Simulation summary

## SiGeS2Se2, sheet
MS2 results
electron affinity (EA): 5.82 eV

## Mo2NbS8W in Pmm2, -3% biaxial strain in the (010) plane, other dimensions held
r2SCAN+D3(BJ) results
⟨d_NN⟩: 2.390 angstrom
minimum distance from S to its nearest neighbors: 2.384 angstrom
d_max from S to its first coordination shell: 2.429 angstrom

## F2H2LiSc in R3m
SevenNet-l3i5+D3(BJ) (machine-learned potential) results
remark: without LO-TO splitting
highest Γ-point phonon frequency: 1378 cm^-1

## Co2NiPt in C2/m
PBEsol results
formation enthalpy: -0.02 eV atom⁻¹

## titania in Fd-3m, -1.5% biaxial strain in the (001) plane
PBE results
total energy per atom referenced to zero strain: 2.277 meV atom⁻¹
average in-plane stress (tensile positive): -0.919 GPa

## CuH12N2O6Sn in P-1, +3% biaxial strain in the (100) plane, other dimensions held
PBEsol+D3 results
CBM effective mass: 3.40 m₀

## ClISb2Te2 in P3m1
PBE+D3(BJ) results
remark: without LO-TO splitting
highest Γ-point phonon frequency: 201 cm^-1

## moissanite-6H (carborundum), started as P63mc (form 2)
PBE results
remark: doubtful: it includes the strain energy of another functional's geometry
relative energy E_rel vs. the P63mc (form 1) polymorph: -0.01 meV atom⁻¹

## Sc3TiN4 in Pm-3m
r2SCAN results
remark: without LO-TO splitting
highest Γ-point phonon frequency: 578 cm^-1

## GePb3Se4 in Cm, at 3 GPa
vdW-DF-cx results
volume: 26.7 Å3/atom

## Mo6Ta in Fmmm, +2% uniaxial strain along [010]
PBE results
lattice parameter along the a axis: 3.170 angstrom
unit-cell edge length b: 4.603 angstrom
length of lattice vector c: 31.17 angstrom
crystallographic density D_x: 11.05 g cm⁻³
⟨d_NN⟩: 2.718 angstrom
minimum distance from Mo to its nearest neighbors: 2.703 angstrom

## GeNi3RuSi3 in Pm
SevenNet-l3i5 (machine-learned potential) results
formation enthalpy: -0.48 eV atom⁻¹